r2SCAN+rVV10 predicts that H2O2 adsorbed on Mo(110), with half a layer of O in threefold hollows (2×1) (coverage 0.89 per nm², intact) (remark: at best metastable, as a reacted form is lower in r2SCAN+rVV10) has a shortest adsorbate–surface O–Mo distance of 2.37 angstrom, a closest H···O hydrogen-bonding contact from adsorbate O-H to the acceptor O of 2.17 angstrom, a largest Δr(O–O) upon adsorption of 0.019 angstrom and a maximum change in O–H bond length upon adsorption of 0.014 angstrom.
rev-vdW-DF2 gives EtOH adsorbed on bare β-Mo2N(001) (adsorbed as the whole molecule, 0.69 per square nanometre) (remark: the surface is metastable, as it has a lower form) a shortest adsorbate–surface O–Mo distance of 2.27 angstrom.